| Crystal | Symmetry | System | Method | Lowest Γ-point phonon frequency excluding acoustic modes (imaginary reported as negative) [cm-1] |
|---|---|---|---|---|
| Al3InP4 | P-43m | -0.5% uniaxial strain along [001] | PET-OMAD-S (machine-learned potential) | 82.40 |